Simulation summary

Mn2Al3Ga3 (C222) / DFT-HSE06 (remark: doubtful) / energy of formation: -0.07 eV per atom
Ag2Cu3F8 (C2/m) / DFT-r2SCAN / volume: 13.7 Å³ per atom
Hf-Pd-Al compound HfPd₆Al (P4/mmm, #123), V_Pd× (next to 2 Al, 2 Hf and 8 Pd), 32-atom supercell, elemental reference states / DFT-HSE06 (remark: doubtful: it includes the strain energy of another functional's geometry) / defect formation energy: 2.06 eV
LaO2 (Amm2), (010) surface, 5.6 Å film / DFT-r2SCAN / surface energy: 1.16 J/m²